Simulation summary

Ru2Ni3Cu2(11-20) slab (space group #166), 6.5 Å thick by r²SCAN+rVV10 -> work function 4.53 eV